DFT results

formula, space group, case, theory, remark, result
ordered BiSbSe0.5S0.5Te2, No. 8, -, DFT (PBEsol), -, heat of formation -0.21 eV/atom
WMoSe4, Pmma, "sheet, 3 layers", optB86b-vdW, -, electron affinity 4.16 eV
ordered Hf0.5Ti0.5Si, No. 31, -, DFT (PBEsol), -, average DOS within approximately ±0.4 eV of the Fermi level 0.349 states/eV per atom
MgZn3O4, Pm, -, DFT-LDA, -, electron effective mass 0.22 m_e
titanium, -, "(0001) thin film, approximately 12 Å thick, with Al on the outermost Ti sites", DFT (PBEsol), -, average DOS within approximately ±0.2 eV of the Fermi level 0.727 states/eV per atom
(1 1 0)-oriented niobium phosphide surface, No. 109, slab thickness = 5.9 Å, DFT (PBE), doubtful: it includes the strain energy of another functional's geometry, surface energy γ 2.16 J/m^2
ordered Cd0.5Zn2.5SO2, No. 156, -, SevenNet-0 (machine-learned potential), -, cell volume per atom 15.6 Å³/atom
ordered In0.25Al0.75As, No. 160, "neutral In vacancy (V_{In}), 32 atoms per supercell", DFT (PBE), "doubtful: the moment doesn't fit the electron count, so bands are partly filled on this k-mesh", total magnetic moment per cell 0.630 μB; maximum local spin moment 0.209 μB
AlAs2Ga2P, No. 6, -, SCAN, -, calculated widest band gap in the vicinity of the Fermi level 1.435 eV; calculated electronic gap between occupied and empty levels 1.435 eV
ordered Zr0.5Ti0.5Se2, No. 10, "two-dimensional structure, 3 layers thick", DFT-LDA, -, work function Φ 5.66 eV
(1 0 0)-oriented MoNb surface, No. 10, slab thickness = 3.7 Å, MACE-MPA-0 (machine-learned potential), -, surface energy γ 2.48 J/m^2
BaSrTiHfO6, I-4, -, r2SCAN meta-GGA, doubtful, hole effective mass (harmonic mean over directions) 1.370 m_e
(1 0 0)-oriented As3Ga3In2N2 surface, No. 44, slab thickness = 5.8 Å, DFT (PBE), -, mean distance to the closest neighbouring atom 2.279 Å; slab thickness d between the centres of the outermost atoms 4.813 Å; separation of the closest pair of atoms 1.957 Å
ordered PbS0.8Te0.2, No. 12, -, r2SCAN+rVV10, -, calculated energy band gap 0.79 eV
ordered W0.25Mo0.75Se0.25Te1.75, No. 6, -, PET-OMat-S (machine-learned potential), doubtful: it includes the strain energy of another functional's geometry, heat of formation -0.22 eV/atom
PS3Sn, -, "Ga incorporated on the Sn sublattice (Ga_{Sn}) in a sheet, substituted fraction x = 1/6", DFT (PBE), -, VBM depth below vacuum 5.03 eV